Calculated properties

Compound	Symmetry	Theory	Result	experiment
O6SrTeTi	P-31c, trigonal	HSE06 hybrid DFT	calculated smallest direct gap 4.51 eV	-
Cs2Mo3O10	C2/c, monoclinic	HSE06 hybrid DFT	calculated smallest direct gap 5.01 eV	-
AlCuMg2Se4	I-4, tetragonal	HSE06 hybrid DFT	calculated smallest direct gap 2.70 eV; calculated Eg^SOC 2.63 eV	-
β-gallium(III) selenide	-	HSE06 hybrid DFT	calculated smallest direct gap 2.11 eV	band gap = 1.98 eV (β, 300 K, electrical)